DFT results

## a free-standing (001) film of 6 cation layers cut from monoclinic (P21/c) ZrO2, 2×1 cell, bare, doped with 2 Sc for Zr and 1 O vacancy per 54 Å² cell, dopants in the outermost cation layer
LDA on r²SCAN+rVV10 geometries results
remark: not checked against measurements
solution energy (taking up bixbyite Sc2O3 and giving off monoclinic ZrO2): -0.100 eV per Sc
change on doping in the vacuum-level step (face near the dopants minus far face): -0.68 eV